When C6H6In2F2S4 in P-1 (at p = 1 GPa) is calculated with r²SCAN+D3(BJ), the mean electron mass is 0.67 electron masses. We ran HSE06+D3(BJ) on C11H17NO3 in P1 (-1.5% uniaxial strain along [001]) (remark: doubtful) and found that its mean electron mass is 4.20 electron masses. We ran DFT (LDA) on CsK2InBr4 in I4/mmm (at 4 GPa) and found that its mean electron mass is 0.39 electron masses. We ran DFT-PBEsol on As4N6O in Pnnm (in the P4N6O lattice) and found that its mean electron mass is 0.60 electron masses. We ran DFT-r2SCAN on AgScLu2O6 in P-1 and found that its mean electron mass is 1.45 electron masses. When Pb2TiBaO6 in P4mm is calculated with DFT-r2SCAN, the mean electron mass is 0.25 electron masses. We ran TASK on β-NaFeO2-type magnesium silicon nitride (-0.8% axial strain in the [001] direction) and found that its mean electron mass is 0.38 electron masses. We ran DFT-r2SCAN on scheelite-type calcium molybdate in I4_1/a (+1.6% equibiaxial strain in (100), other strain components zero) and found that its mean electron mass is 2.60 electron masses. When Cd3Zn2S3Se2 in R3m is calculated with SOGGA, the mean electron mass is 0.09 electron masses. When Al4GaP5 in I-4 (on the lattice of Al4GaAs5) is calculated with mBJ (remark: doubtful), the mean electron mass is 0.42 electron masses. When MnS in P42/mnm (at 2.5 GPa) is calculated with DFT-r2SCAN, the mean electron mass is 1.61 electron masses. When Ti3SrBa2O9 in Amm2 is calculated with DFT-r2SCAN, the mean electron mass is 0.72 electron masses. When In2Ga2GeO8 in C2/m is calculated with DFT-PBEsol, the mean electron mass is 0.23 electron masses. When FeSbTe in P2_1/c (+0.75% axial strain in the [100] direction) is calculated with DFT-PBEsol (remark: doubtful), the mean electron mass is 1.71 electron masses. When AlGa3BAs5 in R3m is calculated with DFT-HSE06, the mean electron mass is 0.12 electron masses. We ran HLE17 on CaSbO3 in R-3 and found that its mean electron mass is 0.50 electron masses. We ran mBEEF on C16H6Cl2N4 in P21/c (at 1 GPa) (remark: doubtful: the cell may not be fully relaxed) and found that its mean electron mass is 2.24 electron masses. We ran TASK on TlNa4Cl5 in Immm and found that its mean electron mass is 1.03 electron masses. When MnCaBaO4 in I4mm is calculated with DFT-r2SCAN (remark: doubtful), the mean electron mass is 0.41 electron masses. We ran rev-vdW-DF2 on Ga5In3Se5S3 in P3m1 and found that its mean electron mass is 0.11 electron masses. When SnSi3O8 in C2 (+1.5% biaxial strain parallel to (001)) is calculated with DFT-r2SCAN, the mean electron mass is 0.74 electron masses. We ran DFT-r2SCAN on InCs2H5 in P4/mmm (-1% axial strain in the [110] direction) and found that its mean electron mass is 0.42 electron masses. We ran DFT (LDA) on monoclinic ScOF in P21/c (-1% biaxial strain in the (001) plane) and found that its mean electron mass is 2.32 electron masses. When NbTaI6Br2 in C2 (uniaxial ε_[010] = +1.5%, ε⊥ = 0) is calculated with HSE06+D3, the mean electron mass is 1.86 electron masses. When sodium hydrogen selenide in P2_1/m (shear strain of +1.5% between the [001] and [010] directions) is calculated with GLLB-SC, the mean electron mass is 0.35 electron masses. When AlGaP2 in P3m1 (+2% biaxial strain parallel to (0001)) is calculated with GLLB-SC, the mean electron mass is 0.17 electron masses. When HfAg3NaTe4 in P-43m (+0.8% axial strain in the [001] direction) is calculated with DFT (LDA), the mean electron mass is 0.41 electron masses. When MgZn5S4Se2 in P3m1 (at 1 GPa) is calculated with r²SCAN+D4, the mean electron mass is 0.19 electron masses. We ran DFT-HSE06 on calcium thioaluminate in I422 (+0.8% axial strain in the [100] direction) and found that its mean electron mass is 0.46 electron masses. We ran DFT-r2SCAN on TlNO2 in P3121 (-2.4% biaxial strain in the (0001) plane) and found that its mean electron mass is 0.95 electron masses. When corundum-type Ta2Mg4O9 (-0.75% biaxial strain parallel to (0001)) is calculated with DFT-PBEsol, the mean electron mass is 1.23 electron masses. When beta-magnesium pyrovanadate is calculated with DFT-r2SCAN (remark: doubtful), the mean electron mass is 6.30 electron masses.